Formula; System; Functional; Remark; Equilibrium charge state for E_F = E_VBM of a-Si₃N₄ [e]; Most stable charge state when E_F lies at the CBM of a-Si₃N₄ [e]
substitutional Ti_Si near the interface of SiO₂ on a Si₃N₄ substrate; site in the amorphous SiO₂ film, 1.1 Å off interface 2, bonds to 1 nitrogen and 3 oxygen; DFT-r2SCAN; "one site in one model; shallow levels aren't counted"; 0.00; -1
interstitial-type H defect near the boundary of non-crystalline Al₂O₃ on non-crystalline Si₃N₄; 1.1 Å from interface 2 in a-Si₃N₄, bonded to 1 O for q = +1 and to 1 Al + 1 Si for q = -1; HISS; "one site in one model; shallow levels aren't counted; its depth differs with its charge"; 1; -1